With HSE06 on r2SCAN geometries, we obtain for a hydroxyl's O at interstitial H (charge +1) in a-InGaZnO (In:Ga:Zn = 1:3:2) (remark: such values missed their lab check; a learned potential made the glass; some sites include a lasting rearrangement of the glass) an unsigned ¹⁷O QCC (C_Q), avg. of 35 sites of 5.83 MHz, a minimum magnitude of the ¹⁷O quadrupolar coupling constant C_Q over 35 sites of 2.81 MHz, a largest absolute ¹⁷O NQCC (C_Q) of 35 oxygen sites of 8.66 MHz, a 1σ width of the distribution of oxygen-17 quadrupolar coupling (C_Q) magnitudes over 35 sites of 1.27 MHz, a mean ¹⁷O abs(C_Q), 3 sites bonded to 2 Ga of 6.71 MHz and an average absolute ¹⁷O quadrupole coupling constant C_Q for the 5 sites where O is bonded to 1 Ga and 1 Zn of 6.67 MHz.
With HSE06 on r2SCAN geometries, we obtain for a hydroxyl's O at interstitial H (charge -1; with two electrons trapped on metals) in a-InGaZnO₄ cooled at a rate of 270 × 10¹² K/s (remark: such values missed their lab check; a learned potential made the glass; some sites may ionize in a larger cell; some sites aren't minima in HSE06; most sites include a lasting rearrangement of the glass; most sites are probably less stable than at charge +1) an unsigned ¹⁷O QCC (C_Q), avg. of 34 sites of 5.58 MHz, a minimum magnitude of the ¹⁷O quadrupolar coupling constant C_Q over 34 sites of 3.51 MHz, a largest absolute ¹⁷O NQCC (C_Q) of 34 oxygen sites of 7.36 MHz and a 1σ width of the distribution of oxygen-17 quadrupolar coupling (C_Q) magnitudes over 34 sites of 1.12 MHz.
With HSE06 on r2SCAN geometries, we obtain for a hydroxyl's O at interstitial H (charge -1; with two electrons trapped on metals) in a-InGaZnO (In:Ga:Zn = 5:1:6) (remark: such values missed their lab check; a learned potential made the glass; most sites may ionize in a larger cell; some sites aren't minima in HSE06; most sites include a lasting rearrangement of the glass; most sites are probably less stable than at charge +1) an unsigned ¹⁷O QCC (C_Q), avg. of 31 sites of 5.51 MHz, a minimum magnitude of the ¹⁷O quadrupolar coupling constant C_Q over 31 sites of 2.80 MHz, a largest absolute ¹⁷O NQCC (C_Q) of 31 oxygen sites of 7.03 MHz, a 1σ width of the distribution of oxygen-17 quadrupolar coupling (C_Q) magnitudes over 31 sites of 1.11 MHz, an average absolute ¹⁷O quadrupole coupling constant C_Q for the 6 sites where O is bonded to 2 In and 1 Zn of 4.90 MHz and an average of abs(C_Q) for oxygen-17 over the 4 sites where it is bound to 1 In, 1 Ga and 1 Zn of 6.06 MHz.
Calculations on the O atom (of those within 4 Å) whose 1s level changes most at an O vacancy holding one H (charge -1; with two electrons trapped on metals) in a-GaZnO (Ga:Zn = 1:1) with r²SCAN (remark: such values missed their lab check; a learned potential made the glass; some sites may ionize in a larger cell; some sites aren't minima in HSE06; some sites include a lasting rearrangement of the glass) yield an unsigned ¹⁷O QCC (C_Q), avg. of 27 sites of 4.54 MHz, a minimum magnitude of the ¹⁷O quadrupolar coupling constant C_Q over 27 sites of 1.74 MHz, a largest absolute ¹⁷O NQCC (C_Q) of 27 oxygen sites of 6.35 MHz, a 1σ width of the distribution of oxygen-17 quadrupolar coupling (C_Q) magnitudes over 27 sites of 1.30 MHz, an average absolute ¹⁷O quadrupole coupling constant C_Q for the 11 sites where O is bonded to 2 Ga and 1 Zn of 5.23 MHz and an average absolute ¹⁷O quadrupole coupling constant C_Q for the 3 sites where O is bonded to 2 Ga and 2 Zn of 2.83 MHz.